Simulation summary

Q: What does RPBE on r²SCAN+rVV10 geometries give for an MFM capacitor at V = 0 (film: Pca21 Hf0.5Zr0.5O2 (001), both electrodes: Mo (110)) (8 cation planes thick, ordered alloy, bcc Mo strained to fit the film, abrupt single-domain model, polarization counted from cubic fluorite, with 1/6 O removed for each outermost cation at its top interface, at the bottom electrode) (remark: the same calculation in r2SCAN+rVV10 missed its lab check; includes any change in the interface's bonding)?
A: The change in electron barrier height on polarisation reversal (pointing away from the electrode minus towards it) is 0.05 eV.